Computed values

titanium impurity at the Σ5 (210)[001] symmetric tilt boundary in fcc copper, boundary loaded with 1.17 solute atoms per nm² by RPBE (remark: the same calculation in r2SCAN missed its lab check) -> ΔE_seg of the lowest-energy segregation site vs. the most stable bulk Cu site (negative = favourable) -0.29 eV